Simulation summary

Within GGA-PBEsol, a neutral nickel vacancy (VNi) in Mo₂NiAl₅ (P4/mmm) (32-atom cell, from the pure elements) is found to have a defect formation enthalpy ΔHf of 1.44 eV.

Tin at the bismuth position (SnBi) (site 3 of 3) in ScBi₃Sb₂Te₉ (P3m1) (1 in 9) was studied in HSE06+D3(BJ), where its calculated widest DOS gap near the Fermi level EF equals 0.388 eV and its calculated E_gap (HOMO-LUMO) equals 0.000 eV.

Within HSE, Ba2LaRuS3O3 (Fmm2) is found to have a largest single-site spin moment (m_max) of 1.698 μ_B.

Within r²SCAN, AuCoS₂ (010) (P2/c) (13.2 Å film) is found to have a calculated bandgap energy of 0.00 eV.

A (101) slab of TaCu₅ (about 10 Å thick ({301} on the underlying tetragonal axes), with Pt for the outermost Cu) was studied in BEEF-vdW, where its mean density of states in a window of roughly ±0.2 eV centred on EF equals 0.491 states/eV per atom.

Ir₅Co₄ (I4/mmm) was studied in GGA-PBEsol (remark: not the ground state), where its mean atomic volume equals 12.6 Å³ per atom.

Aluminum at the tin position (AlSn) in ZnSnAsSb (I2₁2₁2₁) (1 in 8) was studied in N12, where its energy of substitution equals 0.11 eV.

Sr₂ZrO₄ (010) (Pbam) (15.3 Å film) was studied in r²SCAN, where its specific surface energy equals 1.26 J/m2.

Antimony at the tin position (SbSn) in PtPd₉Sn₂ (P4/mmm) (1 in 8) was studied in r²SCAN, where its cell length a equals 3.999 Å, its c-axis lattice parameter equals 11.76 Å, its mean distance between the dopant and its 12 nearest neighbours equals 2.817 Å and its per-atom volume change ΔV/V0 equals 0.098 %.

Pb2O3 (Pnma) was studied in HSE, where its calculated bandgap energy equals 1.17 eV.

RbNbI₂Cl₄ (P-1) was studied in r²SCAN, where its Voigt–Reuss–Hill shear modulus equals 3.77 GPa, its VRH Young's modulus equals 9.95 GPa, its Hill-averaged Poisson ratio equals 0.321, its vL (polycrystal) equals 2.023 km s⁻¹, its S-wave velocity of the polycrystalline material equals 1.039 km s⁻¹ and its Debye characteristic temperature from elastic data equals 106.8 K.

Within r²SCAN+D3(BJ), a neutral gallium antisite on the boron site (GaB) in In₂GaBAs₄ (Pmm2) (32-atom cell, from the pure elements) is found to have a defect formation enthalpy ΔHf of -1.96 eV.